{"formula": "CaMn2As2", "sg": "P-3m1", "case": "(10-11) surface, ending in Mn over As, from the bulk band edges", "xc": "hybrid DFT (HSE06)", "ionization energy [eV]": 3.63}
{"formula": "AgPtF6", "sg": "P-1", "case": "(112) surface, ending in F over F and 4 F, from the bulk band edges", "xc": "DFT (r2SCAN)", "ionization energy [eV]": 8.31}
{"formula": "KNaCuSi4O10", "sg": "P-1", "case": "(01-1) surface, ending in half a plane of O over Si, O, half a plane of O and O, from the bulk band edges", "xc": "hybrid DFT (HSE06)", "ionization energy [eV]": 7.20}
{"formula": "tetragonal ErBi2O4Cl(001)", "sg": "P4/mmm, tetragonal", "case": "a half layer of Cl termination above Bi, from the bulk band edges", "xc": "DFT (r2SCAN)", "remark": "4f levels left out", "ionization energy [eV]": 6.94}
{"formula": "post-perovskite MgGeO3", "sg": "Cmcm", "case": "(021) surface, ending in half a plane of Ge over O, from the bulk band edges", "xc": "hybrid DFT (HSE06)", "ionization energy [eV]": 8.16}
{"formula": "orthorhombic Ca3Ga2As4(110)", "sg": "Pnnm, orthorhombic", "case": "As termination above Ga, Ca and As, from the bulk band edges", "xc": "DFT (r2SCAN)", "ionization energy [eV]": 4.66}
{"formula": "tetragonal HgZnTe2(100)", "sg": "P-4m2, tetragonal", "case": "HgTe termination above ZnTe, from the bulk band edges", "xc": "r2SCAN+rVV10", "ionization energy [eV]": 5.16}
{"formula": "C16H15CdClN2O2S", "sg": "P-1", "case": "(010) surface, ending in H over H (out of CH), C (out of CH), H, 3 H, H and 3 C, from the bulk band edges", "xc": "hybrid DFT (HSE06)", "ionization energy [eV]": 5.34}
{"formula": "cubic antiperovskite Ca3GeO", "sg": "Pm-3m", "case": "(100) surface, ending in half a plane of Ca2O over CaGe, from the bulk band edges", "xc": "DFT (r2SCAN)", "remark": "The ionisation energy lies outside the usual range, so it may be wrong", "ionization energy [eV]": 1.57}
{"formula": "orthorhombic HgCdS2(010)", "sg": "Pmn21, orthorhombic", "case": "HgS termination above HgS, from the bulk band edges", "xc": "hybrid DFT (HSE06)", "ionization energy [eV]": 6.33}
{"formula": "SrFeTeO6", "sg": "C2", "case": "(001) surface, ending in half a plane of Sr over O, from the bulk band edges", "xc": "hybrid DFT (HSE06)", "ionization energy [eV]": 4.79}
{"formula": "monoclinic Zr2O(AsO4)2(100)", "sg": "C2/m, monoclinic", "case": "ZrO3 termination above O, from the bulk band edges", "xc": "hybrid DFT (HSE06)", "ionization energy [eV]": 8.38}